DFT results

thermal ALD of Mo on Mo(110) from MoCl5, then H2, doses: 10 Pa for 2 s then 100 Pa for 10 s, with 5 s purges | a mean-field microkinetic model on optB88-vdW//rev-vdW-DF2 (worse than guessing on published processes) (remark: this model missed its lab check; no growth of Mo; that may be false, as this functional puts deposition too far uphill) | net Mo GPC at 400 °C 0.060 atoms/nm²
otherwise clean Si(001)-(2×1) surface, reaction H* + H* → H2(g) (recombinative desorption) at neighbouring atoms of two dimers in one row (Si-H and Sn-H), 2.36 nm² slab cell | transition-state theory on r²SCAN+rVV10 (remark: this method missed its lab check on barriers; a state with two lone dangling bonds may have a lower, spin-polarized form) | log k (base 10, s⁻¹), 400 °C 2.2 | log k (base 10, s⁻¹), 600 °C 4.8 | log k (base 10, s⁻¹), 800 °C 6.4 | log k (base 10, s⁻¹), 1000 °C 7.4
β-gallium sesquioxide, O_i center, charge -1, spin 1/2, about Ci symmetry, nucleus: O with 3 Ga at 1.87 to 1.93 Å and 1 O at 2.13 Å, 2.13 Å from the atom with the most spin, mean of 2 alike | DFT-HSE06 (remark: this charge is never the stable one) | principal component of A(¹⁷O) with the smallest absolute value -22.2 MHz | ¹⁷O principal hyperfine coupling constant (middle by magnitude) -22.6 MHz | principal component of A(¹⁷O) with the largest absolute value -112 MHz | core contribution to the ¹⁷O Fermi contact term 25.0 MHz
amorphous HfO2 between TaN(001) electrodes with 4.8 more O per nm², mean line of the regular N atoms inside the electrode in a stack | r²SCAN ΔSCF (remark: one small model of the interface; the stack has a lower, rebuilt form) | nitrogen 1s photoelectron binding energy Eb below the Fermi level, calibrated to one experimental reference line 398.02 eV
amorphous Al2O3 with 7.2 OH per nm², H2 adsorbed on a full inhibitor layer of trichloro(propyl)silane (bound by Si(nPr)Cl3 + H* → SiC3H7Cl2* + HCl; 2.7 per nm²), 1.11 nm² cell, gas at 10 Pa | transition-state theory on optB88-vdW//r²SCAN+rVV10 (remark: r2SCAN+rVV10 missed its lab check on layers' densities and losses; one patch of a glass that a learned potential made; the slab has a lower form) | log10 θ_mol,eq (fractional, non-reactive) at 250 °C -6.8
CH2NH(a) → CH2N(a) + H(a) on the Rh(111) facet | rev-vdW-DF2 | d(N–H) at the transition state for the bond being cleaved 1.40 Å | abs(ν_imag) at the TS, rigid slab 1132 cm⁻¹ | net Bader charge of the adsorbate at the transition state -0.32 e | ΔE_ZPE‡ for the forward reaction -0.16 eV
NiAl (space group Pm-3m), O trapped at a vacancy of Al, O next to 4 Al and 1 Ni, one Ni atom moved from its own site to a site of Al | r²SCAN+rVV10 on rescaled r²SCAN geometries (remark: not checked against measurements; the lone vacancy reconstructs, with one Ni atom moved from its own site to a site of Al) | interstitial O–vacancy binding energy without zero-point correction (positive = attractive) 1.59 eV | energy released when the vacancy captures an interstitial O atom (positive if exothermic, with r²SCAN zero-point correction) 1.61 eV
Si (Fd-3m) with As on 0.781% of the Si sites (3.9×10²⁰ cm⁻³), periodic array of neutral dopants, at the undoped r2SCAN lattice, no spin-orbit coupling | DFT-r2SCAN (remark: not checked against measurements) | Fermi velocity relative to that of the undoped band, corrected for supercell zone folding 0.98 | spectral weight retained by the unfolded band at EF 90 % | projection of the band onto As atoms at the Fermi surface 3.5 % | fraction of the band on the replaced host atom prior to doping, at the Fermi surface 0.8 %
free-standing (101) slab of polar orthorhombic (Pca21) HfO2 with 16 cation layers, polar axis ∥ c, adsorbate-free, P+ and P− faces refer to the as-cut slab | r²SCAN+rVV10 (remark: this method missed its lab check; the film left that phase as it relaxed, and what it became depends on the search; the phase may yet survive in DFT; a lower form may have been missed) | cation layer 13–14 spacing change vs. bulk (layer 1 at the positive polar face) -17.1 % | cation layer 14–15 spacing change vs. bulk (layer 1 at the positive polar face) 21.3 % | cation layer 15–16 spacing change vs. bulk (layer 1 at the positive polar face) -28.0 %
bare copper(111), reaction HfCp(NMe2)3 → Hf(C5H5)(NMe2)2* + NMe2* (HfCp(NMe2)3 = (cyclopentadienyl)tris(dimethylamido)hafnium) at a full inhibitor layer of ethanethiol (bound by EtSH → C2H5S* + ½ H2; 6.1 per nm²), less one molecule per cell,, 1.48 nm² periodic slab, gas held at 10 Pa | transition-state theory on r²SCAN+rVV10 (remark: not checked against measurements; a surface atom is drawn up, over an unknown barrier; from a constrained structure, not a true saddle; the final products' energy is unknown; with estimated vibrations) | log10(net TOF / s⁻¹) at 150 °C, without competing reactions -31.0 | log10(net TOF / s⁻¹) at 250 °C, without competing reactions -26.1 | log10(net TOF / s⁻¹) at 350 °C, without competing reactions -22.8
aqueous oxidation of the Si-C bond of Si(OSiH3)3-CH3 (a cluster model of a low-k organosilicate) by HO2⁻, 1 M etchant, +3 explicit H2O, multi-step oxidation | ωB97M-V/SMD//B3LYP-D4 (remark: this method missed its lab check) | electronic energy of the reactant complex relative to the isolated reactants -31.0 kJ mol⁻¹ | electronic energy of the first transition state (Si-O bond formation) relative to the separated reactants -16.4 kJ mol⁻¹ | electronic energy of the intermediate adduct with respect to the isolated reactants -56.9 kJ mol⁻¹ | relative electronic energy of the product complex (separated reactants set to zero) -408.5 kJ mol⁻¹
bulk GaN (P63mc) in which germanium occupies 2.78% of the nitrogen positions (impurity density 1.2×10²¹ cm⁻³), neutral dopants in a periodic supercell, undoped r2SCAN lattice parameters, without SOC | HSE06 on r²SCAN geometries (remark: not checked against measurements) | calculated mean energy of the majority-spin Ge p level in the gap (above the valence band edge) 1.07 eV | calculated bottom of the majority-spin Ge p level in the gap (above the valence band edge) 0.84 eV | calculated top of the majority-spin Ge p level in the gap (above the valence band edge) 1.31 eV | occupancy f of the majority-spin gap level with Ge p character 100 % | share on Ge of the majority-spin Ge p level in the gap 30 %
InHfCu2 (space group Fm-3m), J ⟂ [110] within the (001) surface plane, single crystal, Fuchs-Sondheimer-type diffuse surfaces with p = 0 | r²SCAN + a Boltzmann size-effect model (remark: not checked against measurements; its bulk resistivity comes from a calculation that missed its lab check) | thin-film resistivity at 295 K and 5 nm thickness 21.6 μΩ-cm | thin-film resistivity at 295 K and 10 nm thickness 17.5 μΩ-cm | thin-film resistivity at 295 K and 20 nm thickness 15.1 μΩ-cm
InGaZnO4 in a low-density amorphous state at 5.53 g/cm³, O atom (neighbours Ga at 1.82 Å (which has 4 O), In at 2.04 Å (5 O), In at 2.26 Å (4 O); 3.21 Å from the defect) at an O vacancy (charge 0; the missing O was bonded to 2 In and 1 Ga; nearest metals In at 1.9 Å, In at 2.0 Å, Ga at 2.9 Å, Zn at 3.9 Å and Zn at 4.0 Å) | LAK ΔSCF on r²SCAN geometries (remark: not checked against measurements; a learned potential made the glass) | XPS chemical shift ΔEb of the O 1s level relative to its mean in the defect-free film -0.59 eV
Cl substituting for Co at the coincidence interface of Si-terminated CoSi2(111) with Ti(0001), one solute atom per 0.86 nm², matched at 7:12 surface cells, rotated by 10.9°, Ti strained by -2.2% and -2.2% | DFT-r2SCAN (remark: this method missed its lab check; an idealized interface, with no sites tried inside the Ti; the partner has distorted; the fracture surfaces are metastable; a lower, rearranged form isn't counted; the host has moments that may be an artifact; the interface was relaxed in a higher electronic state; the conductor would break within itself first) | Rice-Wang change in cleavage work per impurity atom (negative when embrittling), impurity left on the CoSi2 side of the cleaved interface -3.45 eV | shift in the work of separation per unit interface area due to segregation, for cleavage leaving the solute on CoSi2 -0.65 J/m^2
H2O/Ru(10-15) | rev-vdW-DF2 (remark: this method missed its lab check on binding energies) | harmonic Gibbs free energy of adsorption at 10 Pa and 200 °C 0.22 eV | harmonic Gibbs free energy of adsorption at 10 Pa and 300 °C 0.43 eV | harmonic Gibbs free energy of adsorption at 10 Pa and 400 °C 0.64 eV
Ta(N(CH3)2)(NH2) adsorbed on N-terminated ε-TaN(10-11) | rev-vdW-DF2 | d(Ta–H) in the adsorbate 2.15 Å | d(C–H) in the adsorbate 1.15 Å
the gas-phase dissociative electron attachment e⁻ + ZnEt(nPr) → ZnEt⁻ + nPr | r²SCAN-D4//ωB97X-D3(BJ) (remark: not checked against measurements) | minimum energy thermochemically required for the reaction at 0 K 1.93 eV
C54 TiSi2(001) with one adsorbed F atom per cell, 157 Å² surface cell, with a the shortest axis and c the longest | PBEsol + Boltzmann transport (remark: the same calculation in r2SCAN missed its lab check on pure metals; the bare face reconstructs in this cell) | surface diffuseness 1 − p (0 = fully specular) 0.443 | dρ/d(1/t) per surface in the thick-film limit, averaged over transport directions 7.30 μΩ cm nm | thickness-normalized surface resistivity contribution, Δρ·t per surface, thick film, [100] current direction 7.31 μΩ cm nm | thickness-normalized surface resistivity contribution, Δρ·t per surface, thick film, [010] current direction 7.29 μΩ cm nm | non-specular (diffuse) scattering cross section per defect 30.9 Å² | resistivity-thickness product increment from surface defects, per unit areal density (1 nm⁻²), referenced to the clean surface 5.10 μΩ cm nm
gas-phase dissociative electron attachment e⁻ + iPr-amd → (CH3)2CHNC(CH3)NC(CH3)2 + H⁻, parent molecule: the neutral radical of the N,N'-diisopropylacetamidinato ligand | ωB97M-V//ωB97X-D3(BJ) (remark: not checked against measurements) | minimum energy thermochemically required for the reaction at 0 K 0.55 eV
ζ-Fe2N-type tungsten hemicarbide | rev-vdW-DF2 (remark: not checked against measurements) | Gibbs energy of formation, harmonic approximation, 200 °C -0.089 eV per atom | Gibbs energy of formation, harmonic approximation, 300 °C -0.092 eV per atom | Gibbs energy of formation, harmonic approximation, 400 °C -0.094 eV per atom
ScNi2In (space group Fm-3m) | RPBE | unit-cell edge length a 6.3487 Å
gaseous Ni(CO)2(thf), name: dicarbonyl(tetrahydrofuran)nickel | ωB97X-D3(BJ) | center-to-ligand Ni-C separation 1.765 Å | center-to-ligand Ni-O separation 2.026 Å | angle subtended at Ni by two C atoms 121 deg | bond angle ∠(C–Ni–O) 120 deg
gaseous GaMe(NH3), name: ammine(methyl)gallium | ωB97X-D3(BJ) | E_ZPE 1.940 eV
HCl adsorbed on dried amorphous SiO2, with strained, exposed Si and 1.4 free OH per nm², coverage 0.69 per nm², intact | r²SCAN+rVV10 (remark: one small patch, and a learned potential made the glass; the surface is metastable, as it has a lower form) | surface distortion energy 0.10 eV | E_def(adsorbate) 0.04 eV | interaction energy between the deformed adsorbate and the deformed surface -0.63 eV | change in nonlocal dispersion energy on adsorption -0.18 eV | adsorption ΔZPE 0.06 eV | highest adsorbate harmonic frequency 2247 cm⁻¹
CH3N(CH)CH3* dissociation to CH3N(C)CH3* + H* on the RhAl(110) surface exposing both Al and Rh | optB88-vdW//rev-vdW-DF2 (remark: the same calculation in rev-vdW-DF2 missed its lab check) | ETS − EIS, with the adsorbed reactant as initial state 0.56 eV
InGaZnO4 (space group R3m) doped with 3.1×10²¹ cm⁻³ Hf on 25% of the In sites, crystal with Ga and Zn in separate layers, periodic array of neutral dopants, at the undoped r2SCAN lattice, site symmetry 3m | DFT-r2SCAN (remark: not checked against measurements) | mean bond distance between the hafnium atom and its first neighbours 2.099 Å | shift of Hf away from its nominal lattice site 0.03 Å | average nearest-neighbor distance of the replaced atom in the undoped crystal 2.188 Å
amorphous In-Zn oxide (In:Zn = 2:1), O atom (bonded to 2 In and 1 Zn; 3.58 Å from the defect) at interstitial H (charge -1; as H on metal; nearest metals In at 1.8 Å, In at 1.9 Å, Zn at 2.9 Å, In at 3.0 Å and Zn at 3.4 Å) | DFT-r2SCAN (remark: not checked against measurements; a learned potential made the glass; usually not the lowest form at this charge; without the cell's charged background, about 0.2 eV higher per unit of positive charge; with the core hole its sign may differ) | initial-state oxygen 1s core-electron binding energy minus its mean value in the film without defects 0.09 eV | initial-state ΔBE(O 1s) vs. the same atom without the defect 0.01 eV
V_O in a-In-Ga-Zn-O (In:Ga:Zn = 1:3:6) | HSE06 (relaxed in HSE06) (remark: a learned potential made the glass; not checked against measurements; the RPA puts such levels lower in energy) | standard deviation among samples of the (+2/0) adiabatic transition level, each charge's most stable site 0.12 eV
gas-phase reaction P(SH)3 → P(SH)2 + SH | r²SCAN-D4//PBE0-D3(BJ) (remark: not checked against measurements) | BDE at 298 K 244.2 kJ mol⁻¹
the reaction MoCl4* → MoCl3* + Cl* on Si-terminated tetragonal MoSi2(112) | RPBE//rev-vdW-DF2 (remark: the barrier may be too low, as DFT didn't follow the whole path; it probably has a faster way to split; the top lies below the separated reactants or products) | ETS − EIS, with the adsorbed reactant as initial state -0.06 eV | Ea,app (from the gas-phase reactant) -1.21 eV
AuCu3-type In3Sc (space group Pm-3m), relaxed using the r2SCAN functional | PBEsol + Boltzmann transport with a constant mean free path (remark: the same calculation in r2SCAN missed its lab check) | apparent Hall density at T = 295 K based on the magnitude of the average RH 6.11 ×10²² cm⁻³ | Hall-effect mobility at 295 K per nm of carrier mean free path 0.941 cm²/Vs